Within DFT (r2SCAN), ZrSnO<sub>4</sub> (Cmmm) is found to have a bulk modulus of 209 GPa.